Calculated properties

We ran r2SCAN+rVV10 on the reaction WF6 → WF5* + F* (dissociative adsorption) on bare GaAs(110) (1.35 nm² cell) and found that its W-As distance at the transition state (a bond that the reaction forms) is 2.61 Å, its F-Ga distance at the transition state (a bond that the reaction forms) is 1.82 Å, its W-F distance at the transition state (a bond that the reaction breaks) is 2.88 Å and its lower bound on the transition state's imaginary frequency is 89 cm-1.